Simulation summary

Q: What does HSE06 give for F21 Rb5 Zr4 (space group P2₁)?
A: The calculated band gap is 8.2 eV.

Q: What does HSE06 give for RbK2Sn2Br7 (space group Imm2)?
A: The calculated least direct gap is 2.31 eV, the calculated band gap with spin-orbit coupling is 2.20 eV and the calculated least direct gap with spin-orbit coupling is 2.20 eV.

Task: estimate the r²SCAN result for Ag1 Ca2 Ge4 Pd3 (space group P4̄m2).
Answer: resistivity times mean free path along worst axis 26.1 ×10⁻¹⁶ Ω m²

Task: estimate the r²SCAN result for Co1 Ni2 Se4 (space group C2/m).
Answer: electrons per atom (filled shells, Ni 3d) 8.6, band centre from the Fermi level (filled shells, Ni 3d) -2.62 eV, electrons per atom (filled shells, Co 3d) 7.8, band centre from the Fermi level (filled shells, Co 3d) -2.02 eV, electrons per atom (filled shells, Se 4p) 4.5 and band centre from the Fermi level (filled shells, Se 4p) -4.08 eV

Q: What does r²SCAN give for C1 Hf1 In1 Ti1 (space group P3̄m1)?
A: The resistivity times mean free path along worst axis is 83.9 ×10⁻¹⁶ Ω m².

Q: What does HSE06 give for AcFePtO6 (space group P312)?
A: The calculated band gap is 1.7 eV.

Q: What does HSE06 give for C₇H₉N₃S (space group P2₁/c)?
A: The calculated least direct gap is 4.40 eV and the calculated band gap with spin-orbit coupling is 4.34 eV.

Task: estimate the r²SCAN result for La2NiCu (space group Amm2).
Answer: volume 24 Å³/atom

Task: estimate the r²SCAN result for Ag6 In1 Mg1 (space group P4/mmm).
Answer: electrons per atom (filled shells, Ag 4d) 9.9, band centre from the Fermi level (filled shells, Ag 4d) -5.11 eV, electrons per atom (filled shells, In 5s) 1.4, band centre from the Fermi level (filled shells, In 5s) -6.00 eV, electrons per atom (filled shells, In 5p) 2.8 and band centre from the Fermi level (filled shells, In 5p) -3.22 eV

Task: estimate the r2SCAN+SOC result for C6H8N2 (space group P21/c).
Answer: valence spin splitting 0.00 meV, valence spin splitting coefficient α 0.00 eV Å, conduction spin splitting 0.00 meV and conduction spin splitting coefficient α 0.00 eV Å

Task: estimate the r2SCAN shifted to the HSE06 gap result for Ba2 O6 Pb1 Pu1 (space group Fm3̄m).
Answer: refractive index at long wavelengths 2.04, electronic permittivity 4.18, refractive index at 589 nm 2.10, Abbe number 21, onset of direct absorption at 1 per μm 2.96 eV and calculated onset above band gap 0.17 eV

Task: estimate the r²SCAN result for Co2 V1 Zn1 (space group Fm3̄m) (remark: metallic, and in good metals electrons carry most of the heat).
Answer: bulk over shear modulus 1.74, longitudinal sound speed 6.30 km/s, transverse sound speed 3.59 km/s, mean sound speed 3.99 km/s, Debye temperature 524 K and minimum lattice thermal conductivity 1.5 W/(m K)

Q: What does r2SCAN+rVV10 shifted to the HSE06 gap give for Br5 Cd1 Rb1 Sr1 (space group C2/c)?
A: The refractive index at 589 nm (nearly perpendicular to the bc plane) is 1.73, the refractive index at 589 nm (along b) is 1.75 and the refractive index at 589 nm (at 6° from c) is 1.76.

Q: What does r2SCAN+U shifted to the HSE06 gap give for Mg1 O10 V4 (space group P1̄)?
A: The calculated onset above band gap is 0.22 eV, the onset of direct absorption at 10 per μm is 3.25 eV, the direct absorption at 589 nm is 0.00 per μm and the efficiency of an ideal solar cell 0.5 μm thick by direct absorption is 6.5 %.

Q: What does r2SCAN+U give for La2 Np1 O6 (space group C2/m)?
A: The nearest neighbours (Np–O) is 1.93 Å and the nearest neighbours (La–O) is 2.36 Å.

Q: What does r2SCAN+rVV10 give for C₁₀H₁₂N₂O₁₀S₂Zn (space group P2₁/c)?
A: The nearest neighbours (Zn–O) is 2.05 Å.

Task: estimate the r2SCAN+rVV10 result for Cl6 Cs2 Pb1 Zn1 (space group Fm3̄m).
Answer: calculated least direct gap with spin-orbit coupling 3.50 eV

As measured, Br2 Cd1 (R-3m) has a band gap of 4.5 eV and a band gap of 4.47 eV.
Q: What does HSE06 give for Br2 Cd1 (space group P6₃mc)?
A: The calculated least direct gap is 4.06 eV, the calculated band gap with spin-orbit coupling is 3.89 eV and the calculated least direct gap with spin-orbit coupling is 3.89 eV.

Task: estimate the r²SCAN result for Bi1 In1 O3 (space group Pnma).
Answer: hole mass (along a) 2.5 m_e, hole mass (along b) 3.6 m_e and hole mass (along c) 4.5 m_e

Task: estimate the r²SCAN result for Al1 La2 Zn2 (space group C2/m).
Answer: states at the Fermi level 0.59 per eV per atom

Q: What does r2SCAN+rVV10 give for Ag5 As1 Se4 (space group P1)?
A: The bulk modulus is 34 GPa.

Q: What does r²SCAN give for CaLaCuGaO5 (space group Cm)?
A: The energy above hull is 42 meV/atom, the cohesive energy is 5.50 eV/atom and the density is 5.56 g/cm³.

Q: What does r²SCAN give for TaPdGa (space group I4mm)?
A: The states at the Fermi level per eV per atom of its element (Ta 5d) is 0.52, the states at the Fermi level per eV per atom of its element (Pd 4d) is 0.31, the states at the Fermi level per eV per atom of its element (Ga 4s) is 0.036 and the states at the Fermi level per eV per atom of its element (Ga 4p) is 0.13.

Q: What does r²SCAN give for Cd3ZnO4 (space group Pmn21)?
A: The bulk over shear modulus is 5.59, the longitudinal sound speed is 4.73 km/s, the transverse sound speed is 1.80 km/s, the mean sound speed is 2.04 km/s, the Debye temperature is 246 K and the minimum lattice thermal conductivity is 0.76 W/(m K).

Q: What does r2SCAN+rVV10 give for Ag2GaGeSe4 (space group I-4)?
A: The states at the Fermi level per eV per atom of its element (Ag 4d) is 0.095, the states at the Fermi level per eV per atom of its element (Ga 4s) is 0.052, the states at the Fermi level per eV per atom of its element (Ga 4p) is 0.13, the states at the Fermi level per eV per atom of its element (Ge 4s) is 0.89, the states at the Fermi level per eV per atom of its element (Ge 4p) is 0.036 and the states at the Fermi level per eV per atom of its element (Se 4p) is 0.61.

Q: What does r²SCAN give for Au1 Cu1 Zr6 (space group Pm3̄)?
A: The interband ε2 (3 eV) is 11 and the interband ε2 (5 eV) is 6.7.

Task: estimate the r²SCAN result for Hf4RhZn (space group P4/mmm).
Answer: colour CIELAB (L*) 78, colour CIELAB (a*) -2, colour CIELAB (b*) -1 and colour CIELAB (C*) 2

Task: estimate the r2SCAN+rVV10 result for SrAg2NpBr8 (space group P-1).
Answer: electron density of states mass 7.7 m_e, effective density of conduction states at 300 K 5.4e+20 per cm³, distance to the next conduction band of its spin 0.02 eV, distance to the conduction bottom of the other spin 0.67 eV, hole mass 3.5 m_e and hole density of states mass 5.2 m_e

Q: What does r2SCAN+rVV10 shifted to the HSE06 gap give for Br6 Sn1 Tl2 (space group I4/m)?
A: The calculated onset above band gap is 0.32 eV, the onset of direct absorption at 10 per μm is 3.50 eV, the direct absorption at 589 nm is 0.00 per μm and the efficiency of an ideal solar cell 0.5 μm thick by direct absorption is 9.0 %.

Task: estimate the r²SCAN result for melilite-type Ba₂MgGe₂O₇.
Answer: distance to the next valence band 0.00 eV

Q: What does r2SCAN+rVV10 give for CsK4AgP2 (space group P63/mmc)?
A: The field gradient Vzz (Cs) is 4.47 ×10²¹ V/m², the field gradient's asymmetry (Cs) is 0.00, the quadrupole coupling size (Cs) is 0.370 MHz, the highest NQR line (Cs) is 0.079 MHz, the field gradient Vzz (Ag) is -27.1 ×10²¹ V/m² and the field gradient's asymmetry (Ag) is 0.00.

Q: What does r²SCAN give for Am2 O7 Sc1 Ta1 (space group Imma)?
A: The field gradient Vzz (Sc) is 4.82 ×10²¹ V/m², the field gradient's asymmetry (Sc) is 0.37, the quadrupole coupling size (Sc) is 25.7 MHz, the highest NQR line (Sc) is 5.42 MHz, the field gradient Vzz (Ta) is 28.7 ×10²¹ V/m² and the field gradient's asymmetry (Ta) is 0.36.